missing oxygen atom in amorphous In-Ga-Zn oxide with In, Ga and Zn in the atomic ratio 2:3:1, sample #1, 174 atoms by HISS + transition-state theory with r2SCAN prefactors (remark: a learned potential made the glass; not checked against measurements) → log10(D [cm²/s]) (q = +2, T = 100 °C) -22.8, log10(D [cm²/s]) (q = +2, T = 200 °C) -18.1, log10(D [cm²/s]) (q = +2, T = 300 °C) -15.1, log10(D [cm²/s]) (q = +2, T = 400 °C) -13.0